Simulation summary

| Compound | Space group | System | Functional | Remark | Result |
|---|---|---|---|---|---|
| breakdown of CHC already adsorbed on ruthenium (10-15) into CH* and adsorbed C | - | - | harmonic transition-state theory on r2SCAN+rVV10//rev-vdW-DF2 | the same calculation in rev-vdW-DF2 missed its lab check on barriers | log10 k<sub>f</sub>(200 °C) in s⁻¹ -1.0; log10 k<sub>f</sub>(300 °C) in s⁻¹ 1.4; log10 k<sub>f</sub>(400 °C) in s⁻¹ 3.1; base-10 logarithm of the per-site reverse rate constant in s⁻¹ at 300 °C and unit coverages 1.5 |
| gas-phase silylation Rh(EtCp)(chd) + SiH4 → Rh(SiH3)(chd) + EtCpH | - | EtCpH: 1-ethylcyclopentadiene, chd: 1,3-cyclohexadiene | ωB97X-D3(BJ) | - | singlet TS entropy with respect to the isolated reactants (step 1 of 2, 298 K, 1 bar) -135.7 J/(mol K); vibrational zero-point term in H(TS) − H(separated reactants) for elementary step 1 of 2 along the singlet route 0.5 kJ/mol |
| SiF<sub>2</sub>* -> SiF* + F* on δ-Ni<sub>2</sub>Si(100) with Ni termination, in the b < a < c setting | - | - | harmonic transition-state theory on RPBE//rev-vdW-DF2 | - | log10 k<sub>f</sub>(200 °C) in s⁻¹ 2.0; log10 k<sub>f</sub>(300 °C) in s⁻¹ 3.8; log10 k<sub>f</sub>(400 °C) in s⁻¹ 5.1; base-10 logarithm of the per-site reverse rate constant in s⁻¹ at 300 °C and unit coverages 6.9; base-10 logarithm of the reactive sticking coefficient at 300 °C 0.0 |
| layered hexagonal phase of Al<sub>0.75</sub>Sc<sub>0.25</sub>N with a gallium cation fraction of 33.3%, constrained to stay flat | - | zero external stress, random alloy modelled by one Al<sub>20</sub>Ga<sub>16</sub>Sc<sub>12</sub>N<sub>48</sub> SQS | HSE06 on r2SCAN+rVV10 geometries | this method missed its lab check | computed bandgap (counting any defect levels) 3.27 eV |
| gas-phase protolysis Pt(acac)2 + N2H4 → Pt(NH2NH)(acac) + Hacac | - | Hacac: acetylacetone (enol), acac: acetylacetonate | PBE0-D3(BJ)//ωB97X-D3(BJ) | the same calculation in ωB97M-V missed its lab check on activation energies | activation enthalpy at 298 K relative to the separated reactants on the singlet surface 68.8 kJ/mol |
| reaction in water in which H<sub>2</sub>O<sub>2</sub> oxidizes the Si–H bond of SiH(SiH<sub>3</sub>)<sub>2</sub>–H (a molecular model of silicon) | - | 3 extra explicit H2O, [etchant] = 1 M, multistep oxidation pathway | LC-ωPBE-D3(BJ)/SMD//B3LYP-D4 | this method missed its lab check | Gibbs free energy of the reactant complex relative to the separated reactants at 25 °C 30.8 kJ/mol; Gibbs free energy change for forming the intermediate adduct from the separated reactants at 25 °C 114.5 kJ/mol; free energy of the second transition state (formation of the H-O bond with cleavage of the Si-H and O-O bonds) with respect to the isolated reactants at 25 °C 165.8 kJ/mol; Gibbs free energy of the product complex relative to the separated reactants at 25 °C -385.9 kJ/mol |
| clean (110) facet of Mo | - | reaction C4H9S* → C4H8 + SH* at a full inhibitor layer of butanethiol (bound by BuSH → C4H9S* + ½ H2; 5.9 per nm²), A = 1.54 nm² per cell | transition-state theory on optB88-vdW//r2SCAN+rVV10 | r2SCAN+rVV10 missed its lab check on layers' densities and losses; with estimated vibrations | lg(k<sub>des</sub>/s⁻¹) for gaseous product desorption, T = 250 °C 12.4 |
| atomic K incorporated interstitially in a-C:H ([H] = 36 at.%) | - | q = +1, ensemble mean over amorphous models, lowest-energy site in each | r2SCAN meta-GGA | the glass is a bond-switching model | q<sub>Bader</sub>(K) 0.88 e; spin moment of the whole cell (N↑ − N↓) 0 μB |
| *SiCl<sub>3</sub> → *SiCl<sub>2</sub> + *Cl over Ir(111) | - | - | harmonic transition-state theory on rev-vdW-DF2 | this method missed its lab check on barriers | log10 k<sub>f</sub>(200 °C) in s⁻¹ 8.7; log10 k<sub>f</sub>(300 °C) in s⁻¹ 9.3; log10 k<sub>f</sub>(400 °C) in s⁻¹ 9.8; base-10 logarithm of the per-site reverse rate constant in s⁻¹ at 300 °C and unit coverages 5.3 |
| amorphous TiO2 with 4.1 OH per nm² | - | pyridine adsorbed, 1.46 nm² cell | r2SCAN+rVV10 | one patch of a glass that a learned potential made | nearest-neighbor distance from the molecule's N to surface Ti 2.25 Å; sum of the Bader net atomic charges over the adsorbed molecule 0.12 e |
| cyclo[CH<sub>2</sub>CH<sub>2</sub>CH<sub>2</sub>CH<sub>2</sub>CH<sub>2</sub>CH] on the (111) face of C54 TiSi<sub>2</sub>, Si-terminated | - | - | RPBE//rev-vdW-DF2 | the same calculation in rev-vdW-DF2 missed its lab check | ΔE<sub>form</sub> (ref. CH<sub>4</sub>(g) and H<sub>2</sub>(g)) 5.50 eV |
| amorphous In-Zn oxide (In:Zn = 1:1) | - | O atom (bonded to 1 In and 3 Zn at 1.95 to 2.11 Å), defect-free, quenched sample 3 | LAK on r2SCAN geometries | such values missed their lab check; a learned potential made the glass | ¹⁷O NMR quadrupolar coupling parameter C_Q 2.74 MHz |
| 4H-SiC | P63mc | B on C's site next to interstitial H, 4H polytype, charge 0, on the C site with 4 Si at 1.89 Å, atom: Si with 3 C at 1.88 to 1.91 Å and 1 B at 1.94 Å, 1.9 Å from the defect | PBEsol ΔSCF on r2SCAN geometries | such values missed their lab check; the frozen core may make Si's shifts 10 to 20% too large | silicon 2p core-electron binding energy minus its value at the same site in the defect-free lattice -0.45 eV; Si 2p BE shift referenced to the mean over Si sites in the pristine host -0.43 eV |
| gas-phase DEA reaction AlH<sub>2</sub>(NH<sub>3</sub>) + e⁻ → AlH(NH<sub>3</sub>) + H⁻ | - | - | r2SCAN-D4//ωB97X-D3(BJ) | not checked against measurements | reaction threshold energy from thermochemistry at 0 K 2.06 eV |
| the gas-phase ion-pair formation e⁻ + Hf(OH) → Hf⁺ + OH⁻ + e⁻ | - | - | B2GP-PLYP-D3(BJ)//ωB97X-D3(BJ) | not checked against measurements; an atom's spin-orbit lowering may be too small | reaction threshold energy from thermochemistry at 0 K 10.44 eV |
| In-Ga-Zn oxide (amorphous, 1:2:1 metal atomic ratio) | - | O atom (bonded to 2 In, 1 Ga and 1 Zn; 2.91 Å from the defect) at an O vacancy holding two H (charge +2; as one H on metal and a hydroxyl; the missing O was bonded to 1 Ga and 3 Zn; nearest metals Zn at 1.8 Å, Zn at 1.9 Å, Zn at 2.1 Å, Ga at 2.4 Å and In at 3.4 Å) | r2SCAN meta-GGA | not checked against measurements; a learned potential made the glass; without the cell's charged background, about 0.2 eV higher per unit of positive charge; with the core hole its sign may differ | O 1s binding energy shift in the initial-state approximation, relative to the O mean in the pristine film 0.10 eV; ΔE<sub>B</sub>(O 1s, initial state) with respect to the same site in the defect-free cell 0.37 eV |
| amorphous InGaZnO4 | - | O atom (bonded to 1 Ga and 3 Zn; 3.19 Å from the defect) at an O vacancy holding one H (charge -1; as H on metal; the missing O was bonded to 3 In and 1 Zn; nearest metals Zn at 1.6 Å, In at 1.9 Å, In at 2.4 Å, In at 2.4 Å and Ga at 3.5 Å) | r2SCAN meta-GGA | such values missed their lab check; a learned potential made the glass; metals trap two of the electrons, and in HSE06 such forms are almost never as stable as charge +1 | ¹⁷O NMR quadrupolar coupling parameter C_Q -2.82 MHz; electric field gradient asymmetry parameter 0.86 |
| bare Cu(111) | - | reaction aniline → C6H6N* + H* (by C-H scission), 0.88 nm² cell | r2SCAN+rVV10 | - | Bader partial charge on the reacting Cu atom in the transition-state structure 0.18 e; Bader partial charge on the reacting C atom in the transition-state structure -0.20 e; Bader partial charge on the reacting H atom in the transition-state structure -0.10 e |
| GaAl7N8 | Cm | interstitial Mo, an ordered alloy, in the growth that favours it most, with chemical potentials relative to the elements of -0.16 eV for Mo | r2SCAN with HSE06 band edges | a lower state may be missing; the defect may not keep this charge in a larger cell; not checked against measurements | E<sub>f</sub>(q = -3, E<sub>F</sub> = E<sub>VBM</sub>) 26.44 eV |
| breakdown of Al(C<sub>2</sub>H<sub>5</sub>)<sub>2</sub> already adsorbed on Al-terminated θ-CuAl<sub>2</sub>(001) into co-products Al(C<sub>2</sub>H<sub>5</sub>)* and C<sub>2</sub>H<sub>5</sub>* | - | - | rev-vdW-DF2 | this method missed its lab check | reaction barrier measured from the adsorbed reactant 0.08 eV |
| otherwise clean GaN(11-20) surface | - | reaction H2(g) + C2H5* → H* + C2H6(g) (exchange with a surface group; the molecule's H atom bonds to the surface group's C atom, and the rest of the molecule stays on the surface) at a surface Ga atom, H bonded to a neighbouring N, A = 1.14 nm² per cell | transition-state theory on rev-vdW-DF2//r2SCAN+rVV10 | not checked against measurements | log10 r (r in s⁻¹ per free site), from the gas phase at 1 Torr and 700 °C -4.0; log10 r (r in s⁻¹ per free site), from the gas phase at 1 Torr and 900 °C -2.6; log10 r (r in s⁻¹ per free site), from the gas phase at 1 Torr and 1100 °C -1.7 |
| t-phase Hf<sub>0.5</sub>Zr<sub>0.5</sub>O<sub>2</sub> (P42/nmc) with 18.8% Sb (cation-site basis) and 4.69% compensating O vacancies (O-site basis) | - | zero external stress, random alloy modelled by one Hf<sub>13</sub>Zr<sub>13</sub>Sb<sub>6</sub>O<sub>61</sub> SQS | r2SCAN+rVV10 | the tetragonal cell is distorted, and is tetragonal only on average | ECN of Sb 4.3; mean bond length around Sb 2.121 Å; ECN of Hf 6.5; mean bond length around Hf 2.128 Å; ECN of Zr 6.5; mean bond length around Zr 2.145 Å |
| surface reaction H<sub>2</sub>O_ads + Cl_ads → HCl_ads + OH_ads on Si-terminated NiSi<sub>2</sub>(111) | - | - | harmonic transition-state theory on optB88-vdW//rev-vdW-DF2 | the same calculation in rev-vdW-DF2 missed its lab check on barriers; a lower minimum lies just before the saddle | log10 of the forward rate coefficient in s⁻¹ per surface site at 200 °C, for unit coverages of the reactants 11.5; log10 of the forward rate coefficient in s⁻¹ per surface site at 300 °C, for unit coverages of the reactants 11.5; log10 of the forward rate coefficient in s⁻¹ per surface site at 400 °C, for unit coverages of the reactants 11.5 |
| P42/nmc ZrO<sub>2</sub> containing 6.25 cation% La, 3.12 cation% Ti and compensating vacancies on 1.56% of O sites | - | zero external stress, random alloy modelled by one Zr<sub>29</sub>La<sub>2</sub>TiO<sub>63</sub> SQS | r2SCAN+rVV10 | - | unit-cell volume per cation site 34.15 Å^3 |